DFT results

formula	symmetry	system	method	remark	result
Sc2In3Al3N8	Cmm2	-	PW91	-	directional harmonic mean hole mass ⟨1/m_h*⟩⁻¹ 0.855 m_0
Al₂GaLaO₆	R3, #146	-	PBE	-	directional harmonic mean hole mass ⟨1/m_h*⟩⁻¹ 2.135 m_0; arithmetic mean of the Voigt and Reuss shear moduli 79.93 GPa; polycrystalline Young's modulus (Hill) 207.7 GPa; single-crystal elastic constant C11 312.7 GPa; single-crystal elastic constant C12 134.0 GPa
moschelite (HgI)	I4/mmm	at 3 GPa	LDA (VWN)	-	directional harmonic mean hole mass ⟨1/m_h*⟩⁻¹ 0.340 m_0
Na₆OS₅	P3, #143	-	r2SCAN	doubtful	directional harmonic mean hole mass ⟨1/m_h*⟩⁻¹ 2.347 m_0
Cd2ZnS3	Imm2	-	PBEsol	-	directional harmonic mean hole mass ⟨1/m_h*⟩⁻¹ 0.321 m_0
ordered Mg₀.₅Cd₀.₅S	R-3m, #166	+0.75% biaxial strain in the (0001) plane	PBE	-	directional harmonic mean hole mass ⟨1/m_h*⟩⁻¹ 0.692 m_0; energy relative to the unstrained structure 0.798 meV per atom; avg. in-plane stress (+ = tension) 1.030 GPa
Mg₆Se₇Zn	R-3m, #166	-	r2SCAN+D3(BJ)-ATM	-	directional harmonic mean hole mass ⟨1/m_h*⟩⁻¹ 0.710 m_0
α-quartz-type AsGaO₄	-	+3% biaxial strain in the (11-20) plane	PBE	doubtful	directional harmonic mean hole mass ⟨1/m_h*⟩⁻¹ 3.402 m_0